Simulation summary

| crystal | space group | case | theory | remark | result |
|---|---|---|---|---|---|
| In₆AlGaS₈ | Amm2 | +2.4% (010) biaxial strain | r²SCAN | - | total energy per atom referenced to zero strain 5.076 meV per atom; average in-plane stress (tensile positive) 1.319 GPa |
| Li₂AgSn | Fm-3m | - | PBEsol | - | DOS within ~0.2 eV of EF 0.285 states/eV per atom; average band velocity magnitude at EF 10.80 10⁵ m/s |
| TaNbC₂ | P-6m2 | - | PBEsol | doubtful: it includes the strain energy of another functional's geometry | formation enthalpy -0.44 eV/atom |
| zircon-type CaCrO₄ | - | -1.5% (001) biaxial strain | PBE | without LO-TO splitting | maximum zone-center phonon frequency (no LO-TO splitting) 920 1/cm |
| WVS₂Se₂ | P3m1 | +1.2% (0001) biaxial strain | LDA | - | net spin moment 0.07 Bohr magnetons per atom |
| FeCo₂Ni | P4/mmm | - | PBE | - | mass density 8.704 g cm⁻³; ⟨dNN⟩ 2.493 angstrom; length of lattice vector a 3.525 angstrom; c-axis length 3.568 angstrom; average distance from the Co site to its 12 nearest neighbors 2.503 angstrom |
| FeIrPdNi | Pmmm | - | PBEsol | - | net spin moment 1.16 Bohr magnetons per atom |
| InTaC₂ | P6₃mc | - | PBE | - | theoretical smallest valence-to-conduction band gap at the same k-point 1.741 eV |
| hcp Cu | - | under biaxial strain of +2% in the (0001) plane, other dimensions fixed | PBEsol | - | DOS within ~0.2 eV of EF 0.328 states/eV per atom; average band velocity magnitude at EF 9.916 10⁵ m/s; average in-plane stress (tensile positive) 6.901 GPa |
| CdZnSi₂O₆ | R3 | - | HSE06@PBE | - | theoretical energy gap 4.78 eV |
| CuZn₂ScSe₄ | I-42m | -1% (001) biaxial strain | PBE | doubtful | ε⊥ (normal to the (001) plane) 1.356 % |
| InTe | - | atomically thin sheet | PBEsol+D3(BJ) | doubtful | mh* (harmonic average over directions) 5.179 m₀ |
| YScN2 | Cm | - | PET-OMat-S (machine-learned potential) | - | bulk elastic modulus 168 GPa |
| osbornite (TiN) | - | +1.5% shear, axes [001] and [110] | PBE | - | ⟨dNN⟩ 2.123 angstrom; shortest Ti nearest-neighbour distance 2.123 angstrom; distance from Ti to its farthest first-shell neighbor 2.123 angstrom |
| Zn₄GeSiO₈ | I-4 | - | PBEsol | - | theoretical smallest valence-to-conduction band gap at the same k-point 2.358 eV |
| InGaS2 | P-6m2 | at 2 GPa | HSE06 | - | theoretical energy gap 1.83 eV |
| MnFe4Pt5 | P2/m | - | MACE-MPA-0 (machine-learned potential) | not the ground state | formation enthalpy -0.25 eV/atom |
| TiTaRu₄ | F-43m | - | PBE | - | volume per atom 15.5 Å³/atom |
| W₃MoO₁₂ | I4mm | +1% (001) biaxial strain | PBEsol | doubtful | total energy per atom referenced to zero strain 3.704 meV per atom |
| TiSi2O6 | C222 | -0.8% uniaxial strain along [010] | PBE | - | lowest ω_opt(Γ) (< 0 if imaginary) -50.92 1/cm; relative permittivity εr (electronic contribution, averaged over directions) 2.757 |
| TaNbS₄ | - | atomically thin sheet | PBEsol | - | DOS within ~0.2 eV of EF 0.740 states/eV per atom |
| RuFe2Pd | P4/mmm | -0.8% biaxial strain in the (001) plane | PBE | doubtful | net spin moment 0.00 Bohr magnetons per atom |
| KGd₂CuSe₄ | Cmcm | - | PBE+U | - | formation enthalpy -1.74 eV/atom |
| AlBN₂ | R3m | - | PBEsol | - | length of lattice vector a 2.847 angstrom; c-axis length 14.01 angstrom; mass density 3.333 g cm⁻³; ⟨dNN⟩ 1.642 angstrom; shortest B nearest-neighbour distance 1.519 angstrom; distance from B to its farthest first-shell neighbor 1.519 angstrom |